DFT results

DFT-r2SCAN gives a random mixed crystal of TiIr2.25Zn0.75 in Pm-3m a ΔHf of -0.69 eV atom⁻¹.
DFT-r2SCAN predicts that the (001) surface of CaPdSn in Pnma (ending in Ca over Pd) has a surface energy γ of 1.06 J/m^2.
DFT-r2SCAN predicts that a pair made of a substitutional Hf impurity at the Zr site and H at an interstitial site in monoclinic zirconia in P21/c has a (-1/+1) level relative to the valence band maximum of 3.23 eV.
r2SCAN+rVV10 with HSE06 band edges gives a Bi vacancy defect in Bi6O12W in R-3 (growth conditions giving the lowest defect formation energy) a defect formation energy at the valence band maximum (q = +2) of 2.37 eV and a defect formation energy at the valence band maximum (q = -3) of 6.41 eV.
DFT-HSE06 gives a pair made of a substitutional Mg impurity at the Hf site and H at an interstitial site in ferroelectric orthorhombic hafnium oxide an Eb for EF = Ev + Eg/2 (isolated defects minus complex) of 0.87 eV and an Eb for n-type limit, EF = Ec (isolated defects minus complex) of -0.06 eV.
r2SCAN+rVV10 with HSE06 band edges gives a Te-on-Sb antisite defect in LaSb3Te6 in P21/m (2e site at (0.95, 0.25, 0.69), most favorable growth conditions for the defect) a formation energy (EF = Eg/2) of 1.14 eV.
DFT-r2SCAN gives the (110) face of Pd2Ti in I4/mmm (top layer Pd2Ti, then Pd2Ti) a work function of 4.43 eV.
r2SCAN with HSE06 band edges predicts that H at an interstitial site in B2O4Pd in I-42d (growth conditions giving the lowest defect formation energy) has a formation energy (EF = Eg/2) of 1.40 eV.
DFT-r2SCAN predicts that a neutral Pd vacancy defect in TiAl3-type Pd3V (2b site (0, 0, 0.5), under Pd-rich conditions) has a ΔEf of 1.48 eV.
r2SCAN+U+rVV10 gives the (001) face of H2O5V2 in C2/m (top layer H, then O) a directionally averaged tensile surface stress of -0.4 N/m.
r2SCAN with HSE06 band edges gives a substitutional S impurity at the F site in lithium hydrazinium fluoroberyllate in Pna21 (Wyck. 4a, frac. coords. 0.2 0.89 0.8) a (-1/+1) level relative to the valence band maximum of 3.11 eV and a (-1/+1) level's depth below the conduction band minimum of 4.42 eV.
DFT-r2SCAN gives migration of the Co_Pt–Vac_Pt pair in platinum (remark: In r2SCAN the guest polarises the host, so that the supercell has 24 Bohr magnetons at the lowest form, and 20 at the saddle; The program warned of saddle_point at the lowest form or on the highest hop, so an electronic state may not be the lowest) an E_mig for 3D diffusion of 1.25 eV, a highest transition state energy for dopant hopping of 0.99 eV, an activation energy for diffusion of 1.81 eV, a vacancy formation energy (VFE) of 0.58 eV and a solute-vacancy binding energy (positive = attractive) of 0.02 eV. Measurements on Pt (phase not stated) find an activation energy of diffusion of 310.7 kJ/mol, or 3.22 eV (polycrystal, for Co, 1023 to 1323 K).
r2SCAN+rVV10 gives the (100) face of As2Ba2Pd in C2/m (top layer Ba, then As) a work function of 1.59 eV.
DFT-r2SCAN predicts that Ni2Co3O8 in C2/m has a mean atomic volume of 9.2 Å3/atom.
r2SCAN+rVV10 gives the (100) face of As3SbSn2Zn2 in C2 (top layer half a plane of As, then ZnSn, from the bulk band edges) an electron affinity (EA) of 4.71 eV.
r2SCAN with HSE06 band edges predicts that an O vacancy defect in AsO5Sb in P212121 (Wyckoff 4a (0.19, 0.02, 0.81), at the chemical potential limit that most favors the defect) has a defect formation energy at the valence band maximum (q = +2) of -3.00 eV, a defect formation energy at the valence band maximum (q = +1) of -0.18 eV, a defect formation energy at the valence band maximum (q = 0) of 1.26 eV, a defect formation energy at the valence band maximum (q = -1) of 4.84 eV and a defect formation energy at the valence band maximum (q = -2) of 8.85 eV.
DFT-HSE06 predicts that the (11-20) surface of wurtzite InP in P63mc (ending in InP over InP, from the bulk band edges) has an electron affinity (EA) of 4.00 eV. When InP (F-43m) is measured, the electron affinity is 4.4 eV (approximate value).
DFT-r2SCAN predicts that the (001) surface of Ca5InAl2 in I4/mcm (ending in half a plane of In over 2 Ca) has an outward displacement of the outermost In atoms relative to the slab centre of -0.73 Å.
r2SCAN with HSE06 band edges gives Al vacancy in monoclinic AlNbO4 in C2/m (remark: further charges may be stable) a ZPL (e⁻ capture at q = -2) of 2.36 eV, an E_rel (e⁻ capture at q = -2) of 1.13 eV, an average phonon energy for electron capture in charge state -2 of 65 meV, a lower limit on the Huang–Rhys factor for electron capture by a center of charge -2 of 17.5, a classical energy barrier to non-radiative electron capture by the defect in charge state -2 of 0.34 eV and an emission peak energy for radiative electron capture in charge state -2 of 1.23 eV.
DFT-r2SCAN gives the (001) face of CuLaZn2 in Cmcm (top layer LaCu, then Zn) a work function of 2.48 eV.
r2SCAN+rVV10 with HSE06 band edges predicts that a substitutional Mg impurity at the Al site in AlGaInSb3 in Imm2 has a (-1/0) level relative to the valence band maximum of 0.02 eV and a (-1/0) level's depth below the conduction band minimum of 0.93 eV.
r2SCAN+rVV10 with HSE06 band edges predicts that a Se-on-Zn antisite defect in ordered Cd0.5Zn0.5Se in I-42d has a luminescence band width at room temperature for capture of an electron by the defect with charge +1 of 0.41 eV.
DFT-r2SCAN predicts that the (101) face of alpha-PdSn2 (top layer Sn, then 2 Sn) has a work function of 4.41 eV.
r2SCAN+rVV10 with HSE06 band edges predicts that a Se-on-Sn antisite defect in 1T-SSeSn (growth conditions giving the lowest defect formation energy) (remark: further charges may be stable) has a formation energy (EF = Eg/2) of 0.75 eV.